Relaxed structures from a DFT study of Mg on Si's site next to Si on C's site in SiC (P63mc)

They can include metastable forms and reference structures, such as a clean host or a free molecule. Learned potentials proposed many of the starting structures, and made any amorphous part.

A periodic cell (C199MgSi200, charge +3, net moment 1 μB), relaxed in HSE06:
400
Lattice="15.3638 0 0 -7.6819 13.3055 0 0 0 20.1123" pbc="T T T"
Si 3.073 -0.001 0.004
Si 6.148 0 0.004
Si 9.222 0 0.001
Si 12.288 0 0.001
Si 15.361 0 0.004
Si -1.539 2.664 0.001
Si 1.537 2.662 0.001
Si 4.609 2.662 0.001
Si 7.684 2.664 0.001
Si 10.755 2.663 -0.001
Si -3.073 5.323 -0.002
Si 9.218 5.323 -0.002
Si -1.534 7.981 -0.001
Si 7.679 7.981 -0.001
Si 10.755 7.98 0.003
Si -3.071 10.643 0.005
Si 0.004 10.642 -0.001
Si 6.141 10.642 -0.001
Si 9.216 10.643 0.005
C 0 0 1.892
C 3.073 0.001 1.894
C 6.145 0 1.892
C 9.22 0.001 1.885
C 12.289 0.001 1.885
C -1.538 2.664 1.885
C 1.537 2.662 1.89
C 4.608 2.662 1.89
C 7.684 2.664 1.885
C 10.755 2.663 1.885
C -3.073 5.324 1.885
C -0.001 5.324 1.882
C 3.073 5.324 1.88
C 6.146 5.324 1.882
C 9.218 5.324 1.885
C -4.609 7.983 1.888
C -1.536 7.983 1.885
C 1.537 7.983 1.882
C 4.609 7.983 1.882
C 7.681 7.983 1.885
C -6.147 10.646 1.894
C -3.072 10.646 1.894
C 0.003 10.643 1.883
C 3.073 10.644 1.883
C 6.143 10.643 1.883
Si -0.005 1.778 2.505
Si 3.073 1.775 2.509
Si 6.15 1.778 2.505
Si 9.22 1.776 2.509
Si 12.289 1.776 2.509
Si -1.538 4.438 2.509
Si 1.536 4.442 2.503
Si 4.609 4.442 2.503
Si 7.683 4.438 2.509
Si 10.755 4.437 2.51
Si -3.072 7.096 2.51
Si 0.001 7.097 2.508
Si 3.073 7.098 2.507
Si 6.144 7.097 2.508
Si 9.217 7.096 2.51
Si -4.609 9.754 2.508
Si -1.531 9.755 2.505
Si 1.539 9.755 2.508
Si 4.606 9.755 2.508
Si 7.676 9.755 2.505
Si -6.145 12.42 2.511
Si -3.073 12.42 2.511
Si 0.007 12.416 2.503
Si 3.073 12.417 2.509
Si 6.139 12.416 2.503
C -0.004 1.778 4.399
C 3.073 1.776 4.422
C 6.15 1.778 4.399
C 9.22 1.775 4.403
C 12.29 1.775 4.403
C -1.537 4.439 4.404
C 1.536 4.445 4.395
C 4.609 4.445 4.395
C 7.683 4.439 4.404
C 10.755 4.438 4.404
C -3.072 7.099 4.405
C 0.001 7.098 4.402
C 3.073 7.098 4.402
C 6.144 7.098 4.402
C 9.217 7.099 4.405
C -4.609 9.757 4.403
C -1.53 9.756 4.399
C 1.539 9.756 4.402
C 4.606 9.756 4.402
C 7.675 9.756 4.399
C -6.143 12.423 4.426
C -3.075 12.423 4.426
C 0.008 12.414 4.395
C 3.073 12.417 4.402
C 6.137 12.414 4.395
Si 3.073 0.008 5.005
Si 6.168 0.002 4.993
Si 9.224 0.002 5.016
Si 12.285 0.002 5.016
Si 15.341 0.002 4.993
Si 1.525 2.68 4.995
Si 4.62 2.68 4.995
Si 7.689 2.667 5.017
Si 10.755 2.665 5.021
Si 13.82 2.667 5.017
Si -3.074 5.324 5.022
Si -0.003 5.328 5.018
Si 3.073 5.329 5.016
Si 6.148 5.328 5.018
Si 9.22 5.324 5.022
Si -1.534 7.981 5.017
Si 1.538 7.984 5.02
Si 4.608 7.984 5.02
Si 7.679 7.981 5.017
Si 10.755 7.979 5.017
Si -3.063 10.632 4.998
Si 0.008 10.642 5.014
Si 3.073 10.643 5.02
Si 6.137 10.642 5.014
Si 9.209 10.632 4.998
C 9.227 -0.001 6.906
C 12.282 -0.001 6.906
C 1.525 2.694 6.884
C 4.621 2.694 6.884
C 7.687 2.667 6.909
C 10.755 2.665 6.91
C 13.822 2.667 6.909
C -3.073 5.327 6.912
C -0.002 5.33 6.908
C 3.073 5.324 6.907
C 6.147 5.33 6.908
C 9.219 5.327 6.912
C -4.609 7.985 6.911
C -1.531 7.983 6.909
C 1.538 7.983 6.909
C 4.607 7.983 6.91
C 7.676 7.983 6.909
C -3.051 10.629 6.892
C 0.007 10.643 6.905
C 3.073 10.643 6.909
C 6.138 10.643 6.905
C 9.197 10.63 6.892
C -1.496 13.299 6.88
C 7.641 13.299 6.88
C 3.073 0.012 7.034
Si 7.715 0.897 7.532
Si 10.755 0.893 7.534
Si 13.794 0.897 7.532
Si 1.397 0.961 7.455
Si 4.748 0.961 7.455
Si -0.02 3.57 7.536
Si 3.073 3.562 7.528
Si 6.165 3.57 7.536
Si 9.224 3.556 7.538
Si 12.285 3.556 7.538
Si -1.537 6.21 7.538
Si 1.536 6.213 7.537
Si 4.609 6.213 7.537
Si 7.683 6.211 7.538
Si 10.755 6.208 7.54
Si -3.064 8.848 7.53
Si 9.209 8.848 7.53
Si 0.007 8.868 7.536
Si 3.073 8.87 7.538
Si 6.139 8.868 7.536
Si -4.609 11.412 7.452
Si -1.513 11.527 7.521
Si 1.544 11.532 7.535
Si 4.601 11.532 7.535
Si 7.659 11.527 7.521
Si 3.073 0.06 9.002
C 1.499 0.894 9.376
C 4.647 0.894 9.376
C 7.69 0.892 9.426
C 10.755 0.896 9.426
C 13.819 0.892 9.426
C 0.002 3.545 9.431
C 3.073 3.537 9.423
C 6.143 3.545 9.431
C 9.219 3.556 9.431
C 12.29 3.556 9.431
C -1.535 6.21 9.432
C 1.537 6.205 9.43
C 4.608 6.205 9.43
C 7.68 6.21 9.432
C 10.755 6.219 9.435
C -3.07 8.87 9.429
C 0.004 8.87 9.431
C 3.073 8.869 9.431
C 6.141 8.87 9.431
C 9.215 8.871 9.43
C -4.609 11.523 9.375
C -1.52 11.535 9.418
C 1.542 11.535 9.43
C 4.604 11.535 9.43
C 7.666 11.535 9.418
Si 1.538 2.667 10.044
Si 4.607 2.667 10.044
Si -3.02 10.626 10.017
Si 9.165 10.626 10.017
Si -1.502 13.297 10.044
Si 7.647 13.297 10.043
Si 9.231 0.003 10.052
Si 12.278 0.003 10.052
Si 7.689 2.669 10.054
Si 10.754 2.669 10.054
Si 13.82 2.669 10.054
Si -3.074 5.328 10.056
Si 0.001 5.323 10.054
Si 3.073 5.322 10.05
Si 6.144 5.323 10.054
Si 9.219 5.328 10.056
Si -4.609 7.985 10.059
Si -1.524 7.978 10.053
Si 1.541 7.979 10.053
Si 4.604 7.979 10.053
Si 7.67 7.978 10.053
Si 0.023 10.638 10.052
Si 3.073 10.641 10.054
Si 6.123 10.639 10.052
Mg -4.609 12.542 11.252
C 6.251 0.022 11.933
C 9.247 0.009 11.936
C 12.262 0.009 11.936
C 15.258 0.023 11.933
C 1.535 2.614 11.929
C 4.609 2.613 11.929
C 7.694 2.674 11.939
C 10.754 2.674 11.939
C 13.815 2.674 11.939
C -3.076 5.337 11.94
C 0.001 5.312 11.939
C 3.073 5.302 11.936
C 6.144 5.312 11.939
C 9.221 5.337 11.94
C -4.609 8.013 11.943
C -1.536 7.988 11.937
C 1.539 7.975 11.939
C 4.606 7.975 11.939
C 7.682 7.988 11.937
C 0.011 10.647 11.939
C 3.073 10.642 11.941
C 6.135 10.647 11.939
C -6.137 10.698 11.93
C -3.081 10.697 11.93
Si -0.036 1.787 12.582
Si 3.072 1.775 12.611
Si 6.181 1.787 12.582
Si 9.23 1.783 12.575
Si 12.279 1.783 12.575
Si -1.545 4.444 12.574
Si 1.539 4.425 12.574
Si 4.606 4.424 12.574
Si 7.691 4.444 12.574
Si 10.754 4.445 12.573
Si -3.074 7.105 12.576
Si 0.007 7.091 12.575
Si 3.073 7.085 12.572
Si 6.138 7.091 12.575
Si 9.219 7.105 12.576
Si 1.546 9.746 12.574
Si 4.6 9.746 12.574
Si -4.609 9.768 12.601
Si -1.512 9.753 12.576
Si 7.657 9.754 12.576
Si 0.073 12.417 12.58
Si 3.073 12.415 12.576
Si 6.073 12.417 12.58
Si -6.441 12.401 12.746
Si -2.777 12.399 12.746
C -0.009 1.77 14.468
C 3.073 1.751 14.469
C 6.154 1.77 14.468
C 9.221 1.775 14.463
C 12.288 1.775 14.463
C -1.54 4.437 14.462
C 1.537 4.421 14.458
C 4.608 4.421 14.458
C 7.685 4.437 14.462
C 10.755 4.439 14.462
C -3.074 7.102 14.463
C 0.001 7.091 14.461
C 3.073 7.086 14.46
C 6.144 7.091 14.461
C 9.22 7.102 14.463
C -4.609 9.773 14.476
C -1.536 9.758 14.46
C 1.538 9.752 14.462
C 4.608 9.752 14.462
C 7.681 9.758 14.461
C -6.181 12.414 14.547
C -3.037 12.414 14.547
C 0.012 12.418 14.468
C 3.073 12.416 14.465
C 6.134 12.419 14.468
Si 6.188 0.015 15.139
Si 9.229 0.005 15.095
Si 12.28 0.005 15.095
Si 15.322 0.015 15.139
Si 1.525 2.655 15.095
Si 4.621 2.655 15.095
Si 7.693 2.667 15.092
Si 10.755 2.667 15.089
Si 13.816 2.667 15.092
Si -3.075 5.325 15.088
Si -0.002 5.317 15.086
Si 3.073 5.314 15.086
Si 6.147 5.317 15.086
Si 9.22 5.325 15.088
Si -4.609 7.981 15.095
Si -1.534 7.977 15.089
Si 1.538 7.977 15.087
Si 4.607 7.977 15.087
Si 7.679 7.977 15.089
Si -3.061 10.623 15.126
Si 0.009 10.642 15.093
Si 3.073 10.641 15.089
Si 6.137 10.642 15.093
Si 9.206 10.623 15.126
Si -4.609 13.299 15.114
C 6.157 0.003 17
C 9.221 0.002 16.976
C 12.289 0.002 16.976
C 15.352 0.003 17
C 1.537 2.654 16.972
C 4.609 2.654 16.972
C 7.684 2.662 16.974
C 10.755 2.664 16.971
C 13.825 2.662 16.974
C -3.073 5.324 16.97
C 0.001 5.319 16.968
C 3.073 5.317 16.967
C 6.144 5.319 16.968
C 9.218 5.324 16.97
C -4.609 7.985 16.975
C -1.535 7.983 16.97
C 1.537 7.98 16.968
C 4.608 7.98 16.968
C 7.681 7.983 16.97
C -3.07 10.638 16.993
C 0.001 10.643 16.972
C 3.073 10.643 16.97
C 6.144 10.643 16.972
C 9.216 10.638 16.993
C -4.609 13.299 16.984
Si 1.533 0.886 17.614
Si 4.612 0.886 17.614
Si 7.693 0.893 17.617
Si 10.755 0.891 17.605
Si 13.816 0.893 17.617
Si -0.002 3.548 17.602
Si 3.073 3.546 17.601
Si 6.147 3.548 17.602
Si 9.22 3.552 17.602
Si 12.289 3.552 17.602
Si -1.535 6.207 17.599
Si 1.537 6.207 17.598
Si 4.608 6.207 17.598
Si 7.681 6.207 17.599
Si 10.755 6.208 17.602
Si -3.071 8.862 17.613
Si 0.003 8.867 17.601
Si 3.073 8.868 17.6
Si 6.143 8.867 17.601
Si 9.216 8.862 17.613
Si -4.609 11.524 17.618
Si -1.529 11.528 17.615
Si 1.539 11.531 17.603
Si 4.606 11.531 17.603
Si 7.674 11.528 17.615
C 1.537 0.886 19.5
C 4.609 0.886 19.5
C 7.685 0.889 19.501
C 10.755 0.889 19.492
C 13.824 0.889 19.501
C 0.001 3.547 19.492
C 3.073 3.546 19.49
C 6.145 3.547 19.492
C 9.219 3.55 19.491
C 12.29 3.55 19.491
C -1.536 6.209 19.489
C 1.536 6.208 19.487
C 4.609 6.208 19.487
C 7.681 6.209 19.488
C 10.755 6.21 19.491
C -3.072 8.868 19.499
C 0.001 8.869 19.49
C 3.073 8.87 19.489
C 6.145 8.869 19.49
C 9.218 8.868 19.499
C -4.609 11.53 19.503
C -1.535 11.53 19.499
C 1.537 11.532 19.491
C 4.608 11.532 19.491
C 7.68 11.53 19.499
Si 0 5.323 20.108
Si 3.073 5.323 20.107
Si 6.145 5.323 20.108
Si 1.537 7.982 20.108
Si 4.608 7.982 20.108
Si 3.073 10.643 20.11

A periodic cell (C199MgSi200), relaxed in HSE06:
400
Lattice="15.3638 0 0 -7.6819 13.3055 0 0 0 20.1123" pbc="T T T"
Si 0.002 0 -0.001
Si 3.073 0 -0.002
Si 6.143 0 -0.001
Si 9.218 0.001 -0.001
Si 12.291 0.001 -0.001
Si -1.537 2.661 0
Si 1.538 2.66 -0.001
Si 4.608 2.66 -0.001
Si 7.682 2.661 -0.001
Si 10.755 2.662 0
Si -3.073 5.322 0
Si -0.001 5.322 -0.001
Si 6.146 5.322 -0.001
Si 9.219 5.322 0
Si -4.609 7.983 -0.001
Si -1.537 7.983 -0.001
Si 1.536 7.984 -0.001
Si 4.609 7.984 -0.001
Si 7.682 7.983 -0.001
Si -6.145 10.647 -0.001
Si -3.074 10.647 -0.001
Si 3.073 10.644 -0.001
C 0.002 0 1.887
C 3.073 0 1.887
C 6.143 0 1.887
C 9.218 0.001 1.883
C 12.291 0.001 1.883
C -1.537 2.661 1.884
C 1.538 2.66 1.887
C 4.607 2.66 1.887
C 7.682 2.661 1.884
C 10.755 2.662 1.885
C -3.073 5.322 1.885
C -0.001 5.322 1.883
C 3.073 5.323 1.882
C 6.146 5.322 1.883
C 9.218 5.322 1.885
C -4.609 7.983 1.884
C -1.537 7.983 1.883
C 1.536 7.984 1.884
C 4.609 7.984 1.884
C 7.682 7.983 1.883
C -6.145 10.647 1.887
C -3.073 10.647 1.887
C 0 10.644 1.882
C 3.073 10.644 1.884
C 6.145 10.644 1.882
Si -0.001 1.775 2.513
Si 3.073 1.771 2.521
Si 6.146 1.775 2.513
Si 9.218 1.774 2.513
Si 12.291 1.774 2.513
Si -1.537 4.436 2.513
Si 1.537 4.437 2.51
Si 4.609 4.437 2.51
Si 7.682 4.436 2.513
Si 10.755 4.435 2.514
Si -3.073 7.096 2.513
Si 0 7.097 2.512
Si 3.073 7.097 2.513
Si 6.145 7.097 2.512
Si 9.218 7.096 2.513
Si -4.609 9.757 2.513
Si -1.535 9.757 2.51
Si 1.537 9.757 2.513
Si 4.609 9.757 2.513
Si 7.68 9.757 2.51
Si -6.143 12.42 2.521
Si -3.076 12.42 2.521
Si 0.001 12.418 2.51
Si 3.073 12.418 2.512
Si 6.144 12.418 2.51
C -0.001 1.775 4.404
C 3.073 1.771 4.42
C 6.147 1.775 4.404
C 9.218 1.774 4.404
C 12.291 1.774 4.404
C -1.536 4.436 4.404
C 1.537 4.44 4.399
C 4.609 4.44 4.399
C 7.682 4.436 4.404
C 10.755 4.435 4.405
C -3.073 7.096 4.404
C 0.001 7.097 4.401
C 3.073 7.098 4.404
C 6.144 7.097 4.401
C 9.218 7.096 4.404
C -4.609 9.756 4.404
C -1.533 9.756 4.399
C 1.537 9.757 4.404
C 4.608 9.757 4.404
C 7.678 9.756 4.399
C -6.142 12.421 4.421
C -3.076 12.421 4.42
C 0.003 12.416 4.399
C 3.073 12.417 4.401
C 6.142 12.416 4.399
Si 6.155 -0.001 5.019
Si 9.221 -0.001 5.023
Si 12.289 -0.001 5.023
Si 15.355 -0.001 5.02
Si -1.538 2.662 5.027
Si 1.533 2.67 5.02
Si 4.612 2.67 5.019
Si 7.683 2.662 5.027
Si 10.755 2.661 5.026
Si -3.073 5.322 5.026
Si 0 5.325 5.023
Si 3.073 5.325 5.025
Si 6.145 5.325 5.023
Si 9.218 5.322 5.026
Si -4.609 7.982 5.027
Si -1.534 7.982 5.023
Si 1.537 7.984 5.025
Si 4.609 7.984 5.025
Si 7.679 7.982 5.023
Si -3.067 10.637 5.02
Si 0.002 10.643 5.025
Si 3.073 10.644 5.025
Si 6.143 10.643 5.025
Si 9.213 10.637 5.02
Si 3.073 0 5.065
C 1.528 2.686 6.9
C 4.618 2.687 6.899
C 7.684 2.663 6.913
C 10.755 2.661 6.911
C 13.825 2.663 6.913
C -3.073 5.322 6.911
C -0.001 5.33 6.907
C 3.073 5.325 6.911
C 6.146 5.33 6.907
C 9.218 5.323 6.911
C -1.531 7.979 6.907
C 1.538 7.984 6.911
C 4.608 7.984 6.911
C 7.676 7.979 6.907
C 10.755 7.981 6.913
C -3.055 10.625 6.899
C 0.003 10.643 6.911
C 3.073 10.643 6.911
C 6.143 10.643 6.911
C 9.201 10.625 6.9
C -1.51 13.301 6.899
C 1.543 13.303 6.907
C 4.602 13.303 6.907
C 7.656 13.301 6.9
C 3.073 0 6.991
Si 1.448 0.938 7.532
Si 4.698 0.939 7.531
Si 7.702 0.889 7.546
Si 10.755 0.887 7.539
Si 13.807 0.889 7.546
Si 9.221 3.55 7.542
Si 12.288 3.55 7.542
Si -0.011 3.566 7.546
Si 3.073 3.555 7.545
Si 6.157 3.566 7.546
Si -1.536 6.21 7.539
Si 1.536 6.212 7.542
Si 4.61 6.212 7.542
Si 7.681 6.21 7.539
Si 10.755 6.207 7.542
Si -3.064 8.852 7.546
Si 0.002 8.869 7.542
Si 3.073 8.871 7.542
Si 6.143 8.869 7.542
Si 9.209 8.852 7.546
Si -4.609 11.429 7.532
Si -1.531 11.528 7.545
Si 1.539 11.531 7.542
Si 4.606 11.531 7.542
Si 7.676 11.528 7.545
Mg 3.073 0 9.231
C 7.731 0.888 9.432
C 10.755 0.89 9.429
C 13.779 0.888 9.432
C 1.336 1.003 9.415
C 4.809 1.003 9.414
C -0.025 3.59 9.432
C 3.073 3.55 9.436
C 6.17 3.591 9.432
C 9.224 3.551 9.432
C 12.286 3.551 9.432
C -1.539 6.208 9.429
C 1.536 6.214 9.434
C 4.61 6.214 9.434
C 7.684 6.208 9.429
C 10.755 6.203 9.432
C -3.049 8.828 9.432
C 9.194 8.828 9.432
C 0.003 8.868 9.434
C 3.073 8.871 9.434
C 6.142 8.868 9.434
C -4.609 11.301 9.415
C -1.535 11.531 9.436
C 1.54 11.53 9.434
C 4.605 11.53 9.434
C 7.68 11.531 9.436
Si 6.196 0.012 10.053
Si 9.239 0 10.055
Si 12.27 0 10.055
Si 15.313 0.012 10.054
Si 1.501 2.7 10.054
Si 4.645 2.7 10.053
Si 7.689 2.666 10.05
Si 10.755 2.662 10.052
Si 13.82 2.666 10.05
Si -3.074 5.322 10.052
Si -0.01 5.34 10.055
Si 3.073 5.327 10.055
Si 6.156 5.34 10.055
Si 9.219 5.322 10.052
Si -1.526 7.966 10.055
Si 1.538 7.985 10.056
Si 4.607 7.985 10.056
Si 7.671 7.966 10.055
Si 10.755 7.975 10.05
Si -3.057 10.595 10.053
Si 0.004 10.642 10.055
Si 3.073 10.642 10.056
Si 6.142 10.642 10.055
Si 9.203 10.595 10.054
Si 3.072 0 11.682
C 6.243 0.002 11.942
C 9.246 0.001 11.942
C 12.263 0.001 11.942
C 15.266 0.002 11.943
C 1.485 2.745 11.942
C 4.66 2.745 11.942
C 7.69 2.666 11.94
C 10.754 2.664 11.94
C 13.819 2.666 11.94
C -0.015 5.346 11.942
C 3.073 5.336 11.945
C 6.16 5.346 11.942
C 9.22 5.321 11.94
C 12.289 5.321 11.94
C -1.523 7.959 11.942
C 1.537 7.984 11.944
C 4.608 7.984 11.944
C 7.668 7.959 11.942
C 10.754 7.974 11.94
C -3.026 10.559 11.942
C 0.011 10.638 11.945
C 3.073 10.643 11.944
C 6.134 10.638 11.945
C 9.171 10.559 11.942
Si -0.013 1.782 12.573
Si 6.158 1.782 12.572
Si 9.224 1.775 12.569
Si 12.285 1.775 12.569
Si 3.072 2.013 12.572
Si -1.54 4.44 12.569
Si 7.685 4.44 12.569
Si 10.754 4.435 12.568
Si 1.511 4.485 12.574
Si 4.634 4.485 12.574
Si -3.071 7.091 12.569
Si 0.002 7.098 12.576
Si 3.073 7.104 12.572
Si 6.143 7.098 12.576
Si 9.216 7.091 12.569
Si -4.609 9.742 12.573
Si -1.506 9.711 12.574
Si 7.651 9.711 12.574
Si 1.543 9.754 12.572
Si 4.602 9.754 12.572
Si -6.353 12.299 12.573
Si -2.866 12.299 12.572
Si 0.055 12.416 12.574
Si 3.073 12.416 12.576
Si 6.09 12.416 12.574
C -0.002 1.775 14.464
C 3.073 1.796 14.457
C 6.147 1.775 14.464
C 9.219 1.774 14.463
C 12.29 1.774 14.463
C -1.537 4.437 14.463
C 1.533 4.447 14.467
C 4.612 4.447 14.467
C 7.682 4.437 14.463
C 10.754 4.435 14.462
C -3.072 7.096 14.463
C 0.002 7.098 14.468
C 3.073 7.1 14.465
C 6.144 7.097 14.468
C 9.217 7.096 14.463
C -1.528 9.749 14.467
C 7.673 9.749 14.467
C -4.609 9.756 14.464
C 1.539 9.756 14.465
C 4.606 9.756 14.465
C -6.164 12.408 14.457
C -3.055 12.408 14.457
C 0.011 12.415 14.467
C 3.073 12.417 14.468
C 6.134 12.415 14.467
Si 3.073 0 15.039
Si 6.159 0.002 15.085
Si 9.223 0.001 15.089
Si 12.286 0.001 15.089
Si 15.35 0.002 15.085
Si 1.528 2.673 15.085
Si 4.617 2.673 15.085
Si 7.685 2.663 15.084
Si 10.754 2.662 15.084
Si 13.824 2.663 15.084
Si -3.074 5.322 15.084
Si -0.003 5.326 15.089
Si 3.073 5.329 15.088
Si 6.148 5.326 15.089
Si 9.219 5.322 15.084
Si -1.535 7.979 15.089
Si 1.537 7.984 15.087
Si 4.608 7.984 15.087
Si 7.68 7.979 15.089
Si 10.754 7.98 15.084
Si -3.067 10.632 15.085
Si 0.005 10.641 15.088
Si 3.073 10.644 15.087
Si 6.14 10.641 15.088
Si 9.212 10.632 15.085
C 3.073 0 16.94
C 6.147 0 16.969
C 9.219 0.001 16.974
C 12.29 0.001 16.974
C 15.362 0 16.969
C -1.537 2.662 16.971
C 1.536 2.663 16.969
C 4.609 2.663 16.969
C 7.682 2.662 16.971
C 10.754 2.662 16.97
C -3.073 5.322 16.97
C -0.002 5.323 16.974
C 3.073 5.324 16.973
C 6.147 5.323 16.974
C 9.218 5.322 16.97
C -4.609 7.983 16.971
C -1.537 7.982 16.974
C 1.536 7.984 16.973
C 4.609 7.984 16.973
C 7.682 7.982 16.974
C -3.072 10.643 16.969
C 0.001 10.644 16.973
C 3.073 10.644 16.973
C 6.144 10.644 16.973
C 9.217 10.643 16.969
Si 1.538 0.886 17.589
Si 4.607 0.886 17.589
Si 7.683 0.888 17.6
Si 10.754 0.889 17.601
Si 13.826 0.888 17.6
Si -0.002 3.549 17.6
Si 3.073 3.55 17.598
Si 6.147 3.549 17.6
Si 9.219 3.549 17.599
Si 12.29 3.549 17.599
Si -1.538 6.209 17.601
Si 1.536 6.21 17.601
Si 4.61 6.21 17.601
Si 7.683 6.209 17.601
Si 10.754 6.209 17.599
Si -3.073 8.869 17.6
Si 0 8.87 17.601
Si 3.073 8.871 17.601
Si 6.145 8.87 17.601
Si 9.218 8.869 17.6
Si -4.609 11.534 17.589
Si -1.535 11.531 17.598
Si 1.537 11.532 17.601
Si 4.608 11.532 17.601
Si 7.68 11.531 17.598
C 1.538 0.886 19.485
C 4.607 0.886 19.485
C 7.681 0.887 19.492
C 10.755 0.888 19.492
C 13.828 0.887 19.492
C 0 3.547 19.492
C 3.073 3.548 19.49
C 6.145 3.547 19.492
C 9.218 3.548 19.491
C 12.291 3.548 19.491
C -1.537 6.209 19.492
C 1.536 6.21 19.491
C 4.609 6.21 19.491
C 7.683 6.209 19.492
C 10.755 6.209 19.491
C -3.073 8.872 19.492
C 0 8.87 19.491
C 3.073 8.871 19.491
C 6.145 8.87 19.491
C 9.219 8.872 19.492
C -4.609 11.534 19.485
C -1.537 11.532 19.49
C 1.536 11.532 19.491
C 4.609 11.532 19.491
C 7.682 11.532 19.49
Si 3.073 5.323 20.11
Si 0 10.644 20.11
Si 6.145 10.644 20.11
